Simulation summary

Formula & System & Functional & Remark & Newly formed Si–F bond distance in the product state [Å] & Newly formed O–H bond distance in the product state [Å] \\
\hline
SiO2 (amorphous, F coverage 4.1 nm⁻²) & etch step (*O)2SiF2 + HF(g) + NH3(g) → (*O)SiF3 + *OH + NH3(g) (HF breaking the Si-O back bond, with NH3 as the proton's relay; once the site has reacted with 1 HF), attack on the 1.60 Å bond of the Si with pre-reaction bonds to F (1.56, 1.57 Å) and O (1.60, 1.60 Å), in a cell of 1.45 nm² & r²SCAN+rVV10 & one patch of a glass that a learned potential made; one site of one small amorphous model; the surface is metastable, as it has a lower form & 1.56 & 0.97 \\